Compound & System & Functional & Remark & Common logarithm of the transition-state theory (TST) rate per bond per second in 1 molar etchant at 80 °C \\
\hline
reaction of the HF2⁻ anion with GeH(GeH3)(SiH3)–SiH3 (model compound for SiGe) that cleaves the Ge–Si linkage in water & 3 further explicit waters, etchant at 1 mol/L, direct path with no adduct & PBE0-D3(BJ)/SMD//B3LYP-D4 & this method missed its lab check; the change with temperature is unreliable; ωB97M-V's barriers for Ge and SiGe are far above those from measured etch rates & -15.0 \\
aqueous cleavage of the Si-C bond of Si(OH)3-C≡CH (a cluster model of a low-k film, as made or after a plasma) by HF2⁻ & 3 further explicit waters, etchant at 1 mol/L, associative path & r2SCAN-D4/SMD//B3LYP-D4 & this method missed its lab check; the change with temperature is unreliable; B3LYP-D4 and ωB97M-V disagree, so the saddle may be misplaced & 3.6 \\